Calculated properties

According to r²SCAN, Sc3 Te4 (I4/mmm) has a fraction of the positive contribution to thermal expansion canceled by modes with negative Grüneisen parameters at 300 K (r2SCAN) of 0.00 % and a r2SCAN full-QHA average linear CTE at 300 K of 14.4 ×10⁻⁶ K⁻¹. At the r²SCAN level, Ag1 Os2 Pr5 (I4/mcm) shows a formation energy per atom of -0.14 eV atom⁻¹. At the r²SCAN level, the (010) face of Bi3 In1 O16 Ta4 (P1) shows a surface energy per unit area of 1.00 J m⁻². At the r²SCAN+rVV10 level, the (10-17) surface of KLaTe2 (R-3m) shows a surface energy per unit area of 0.44 J m⁻².